DFT results

- monoclinic LiGdP4O12 in C2/c: DFT (r2SCAN) u_rms(P) along a at 298 K 0.073 angstrom, rms displacement of P along the b axis at 298 K 0.076 angstrom, P c-axis RMS displacement at 298 K 0.080 angstrom, u_rms(O) along a at 298 K 0.101 angstrom, rms displacement of O along the b axis at 298 K 0.099 angstrom, O c-axis RMS displacement at 298 K 0.101 angstrom
- orthorhombic NH3BH3 in Cmc21: r2SCAN+rVV10 u_rms(N) along a at 298 K 0.185 angstrom, rms displacement of N along the b axis at 298 K 0.182 angstrom, N c-axis RMS displacement at 298 K 0.201 angstrom, u_rms(H) along a at 298 K 0.271 angstrom, rms displacement of H along the b axis at 298 K 0.256 angstrom, H c-axis RMS displacement at 298 K 0.259 angstrom
- monoclinic Ag2CuFeO4 in P2/m: r2SCAN+U u_rms(Ag) along a at 298 K 0.100 angstrom, rms displacement of Ag along the b axis at 298 K 0.101 angstrom, Ag c-axis RMS displacement at 298 K 0.076 angstrom, u_rms(Cu) along a at 298 K 0.066 angstrom, rms displacement of Cu along the b axis at 298 K 0.069 angstrom, Cu c-axis RMS displacement at 298 K 0.073 angstrom
- monoclinic Sr2CaMgSe4 in P2/m: r2SCAN+rVV10 u_rms(Sr) along a at 298 K 0.098 angstrom, rms displacement of Sr along the b axis at 298 K 0.093 angstrom, Sr c-axis RMS displacement at 298 K 0.094 angstrom, u_rms(Ca) along a at 298 K 0.093 angstrom, rms displacement of Ca along the b axis at 298 K 0.094 angstrom, Ca c-axis RMS displacement at 298 K 0.098 angstrom
- orthorhombic ZrSiTe4 in Cmc21: r2SCAN+rVV10 u_rms(Zr) along a at 298 K 0.081 angstrom, rms displacement of Zr along the b axis at 298 K 0.098 angstrom, Zr c-axis RMS displacement at 298 K 0.085 angstrom, u_rms(Si) along a at 298 K 0.096 angstrom, rms displacement of Si along the b axis at 298 K 0.111 angstrom, Si c-axis RMS displacement at 298 K 0.094 angstrom
- orthorhombic K2MnO4 in Pnma: r2SCAN+U u_rms(K) along a at 298 K 0.128 angstrom, rms displacement of K along the b axis at 298 K 0.153 angstrom, K c-axis RMS displacement at 298 K 0.153 angstrom, u_rms(Mn) along a at 298 K 0.104 angstrom, rms displacement of Mn along the b axis at 298 K 0.116 angstrom, Mn c-axis RMS displacement at 298 K 0.111 angstrom
- C12H12Ag2N8Zn in P-421c: r2SCAN+rVV10 Ag c-axis RMS displacement at 298 K 0.135 angstrom, r.m.s. amplitude of thermal vibration of Ag transverse to the c-axis at T = 298 K 0.147 angstrom, Zn c-axis RMS displacement at 298 K 0.133 angstrom, r.m.s. amplitude of thermal vibration of Zn transverse to the c-axis at T = 298 K 0.114 angstrom, C c-axis RMS displacement at 298 K 0.148 angstrom, r.m.s. amplitude of thermal vibration of C transverse to the c-axis at T = 298 K 0.145 angstrom
- trigonal Ba3Sc2WO9 in P-3m1: DFT (r2SCAN) Ba c-axis RMS displacement at 298 K 0.078 angstrom, r.m.s. amplitude of thermal vibration of Ba transverse to the c-axis at T = 298 K 0.079 angstrom, Sc c-axis RMS displacement at 298 K 0.061 angstrom, r.m.s. amplitude of thermal vibration of Sc transverse to the c-axis at T = 298 K 0.062 angstrom, W c-axis RMS displacement at 298 K 0.051 angstrom, r.m.s. amplitude of thermal vibration of W transverse to the c-axis at T = 298 K 0.052 angstrom
- trigonal KGaPH in P3m1: DFT (r2SCAN) K c-axis RMS displacement at 298 K 0.164 angstrom, r.m.s. amplitude of thermal vibration of K transverse to the c-axis at T = 298 K 0.137 angstrom, Ga c-axis RMS displacement at 298 K 0.110 angstrom, r.m.s. amplitude of thermal vibration of Ga transverse to the c-axis at T = 298 K 0.096 angstrom, P c-axis RMS displacement at 298 K 0.136 angstrom, r.m.s. amplitude of thermal vibration of P transverse to the c-axis at T = 298 K 0.087 angstrom
- orthorhombic SnSO4 in Pnma: r2SCAN+rVV10 u_rms(O) along a at 298 K 0.152 angstrom, rms displacement of O along the b axis at 298 K 0.141 angstrom, O c-axis RMS displacement at 298 K 0.147 angstrom
- orthorhombic Sr4CoTaO8 in Cmmm: r2SCAN+U u_rms(Ta) along a at 298 K 0.049 angstrom, rms displacement of Ta along the b axis at 298 K 0.058 angstrom, Ta c-axis RMS displacement at 298 K 0.049 angstrom, u_rms(O) along a at 298 K 0.082 angstrom, rms displacement of O along the b axis at 298 K 0.078 angstrom, O c-axis RMS displacement at 298 K 0.082 angstrom
- orthorhombic CsNaTiO3 in Cmcm: DFT (r2SCAN) u_rms(Ti) along a at 298 K 0.087 angstrom, rms displacement of Ti along the b axis at 298 K 0.084 angstrom, Ti c-axis RMS displacement at 298 K 0.068 angstrom, u_rms(O) along a at 298 K 0.100 angstrom, rms displacement of O along the b axis at 298 K 0.117 angstrom, O c-axis RMS displacement at 298 K 0.091 angstrom
- Ba5Sb2O2 in P4/mmm: r2SCAN+rVV10 Ba c-axis RMS displacement at 298 K 0.136 angstrom, r.m.s. amplitude of thermal vibration of Ba transverse to the c-axis at T = 298 K 0.128 angstrom, Sb c-axis RMS displacement at 298 K 0.117 angstrom, r.m.s. amplitude of thermal vibration of Sb transverse to the c-axis at T = 298 K 0.118 angstrom, O c-axis RMS displacement at 298 K 0.105 angstrom, r.m.s. amplitude of thermal vibration of O transverse to the c-axis at T = 298 K 0.121 angstrom
- trigonal Zn3MnS4 in P3m1: DFT (r2SCAN) Zn c-axis RMS displacement at 298 K 0.110 angstrom, r.m.s. amplitude of thermal vibration of Zn transverse to the c-axis at T = 298 K 0.108 angstrom, Mn c-axis RMS displacement at 298 K 0.108 angstrom, r.m.s. amplitude of thermal vibration of Mn transverse to the c-axis at T = 298 K 0.120 angstrom, S c-axis RMS displacement at 298 K 0.098 angstrom, r.m.s. amplitude of thermal vibration of S transverse to the c-axis at T = 298 K 0.100 angstrom
- rhombohedral Zn3Al2Se6 in R3: DFT (r2SCAN) Zn c-axis RMS displacement at 298 K 0.119 angstrom, r.m.s. amplitude of thermal vibration of Zn transverse to the c-axis at T = 298 K 0.116 angstrom, Al c-axis RMS displacement at 298 K 0.100 angstrom, r.m.s. amplitude of thermal vibration of Al transverse to the c-axis at T = 298 K 0.104 angstrom, Se c-axis RMS displacement at 298 K 0.101 angstrom, r.m.s. amplitude of thermal vibration of Se transverse to the c-axis at T = 298 K 0.103 angstrom
- orthorhombic Rb3PO4 in Pnma: DFT (r2SCAN) u_rms(O) along a at 298 K 0.135 angstrom, rms displacement of O along the b axis at 298 K 0.143 angstrom, O c-axis RMS displacement at 298 K 0.150 angstrom
- monoclinic Zn2GeF8 in C2/m: DFT (r2SCAN) u_rms(Zn) along a at 298 K 0.086 angstrom, rms displacement of Zn along the b axis at 298 K 0.091 angstrom, Zn c-axis RMS displacement at 298 K 0.108 angstrom, u_rms(Ge) along a at 298 K 0.079 angstrom, rms displacement of Ge along the b axis at 298 K 0.073 angstrom, Ge c-axis RMS displacement at 298 K 0.089 angstrom
- high-temperature LaBO3: DFT (r2SCAN) u_rms(La) along a at 298 K 0.069 angstrom, rms displacement of La along the b axis at 298 K 0.075 angstrom, La c-axis RMS displacement at 298 K 0.084 angstrom, u_rms(B) along a at 298 K 0.080 angstrom, rms displacement of B along the b axis at 298 K 0.075 angstrom, B c-axis RMS displacement at 298 K 0.089 angstrom
- Cu(SCN)2 in P-1: r2SCAN+rVV10 u_rms(Cu) along a at 298 K 0.179 angstrom, rms displacement of Cu along the b axis at 298 K 0.120 angstrom, Cu c-axis RMS displacement at 298 K 0.179 angstrom, u_rms(C) along a at 298 K 0.159 angstrom, rms displacement of C along the b axis at 298 K 0.123 angstrom, C c-axis RMS displacement at 298 K 0.156 angstrom
- tetragonal Ni4Pt in I4/m: DFT (r2SCAN) Ni c-axis RMS displacement at 298 K 0.068 angstrom, r.m.s. amplitude of thermal vibration of Ni transverse to the c-axis at T = 298 K 0.068 angstrom, Pt c-axis RMS displacement at 298 K 0.061 angstrom, r.m.s. amplitude of thermal vibration of Pt transverse to the c-axis at T = 298 K 0.061 angstrom
- monoclinic LaCuSe2 in P21/c: r2SCAN+rVV10 u_rms(Se) along a at 298 K 0.106 angstrom, rms displacement of Se along the b axis at 298 K 0.128 angstrom, Se c-axis RMS displacement at 298 K 0.095 angstrom
- NaEuGeO4 in Pnma: DFT (r2SCAN) u_rms(Ge) along a at 298 K 0.073 angstrom, rms displacement of Ge along the b axis at 298 K 0.078 angstrom, Ge c-axis RMS displacement at 298 K 0.071 angstrom, u_rms(O) along a at 298 K 0.094 angstrom, rms displacement of O along the b axis at 298 K 0.099 angstrom, O c-axis RMS displacement at 298 K 0.091 angstrom
- orthorhombic Sr2ZnBiAs in Cmc21: r2SCAN+rVV10 u_rms(Sr) along a at 298 K 0.108 angstrom, rms displacement of Sr along the b axis at 298 K 0.107 angstrom, Sr c-axis RMS displacement at 298 K 0.121 angstrom, u_rms(Zn) along a at 298 K 0.104 angstrom, rms displacement of Zn along the b axis at 298 K 0.142 angstrom, Zn c-axis RMS displacement at 298 K 0.125 angstrom
- CaMg2F6 in C2/m: DFT (r2SCAN) u_rms(Ca) along a at 298 K 0.131 angstrom, rms displacement of Ca along the b axis at 298 K 0.085 angstrom, Ca c-axis RMS displacement at 298 K 0.084 angstrom, u_rms(Mg) along a at 298 K 0.084 angstrom, rms displacement of Mg along the b axis at 298 K 0.079 angstrom, Mg c-axis RMS displacement at 298 K 0.090 angstrom